Formula, Space group, System, Method, Electron band mass [m₀]
γ-tellurium dioxide, No. 19, (100) plane strained biaxially by +2%, DFT-PBE, 0.74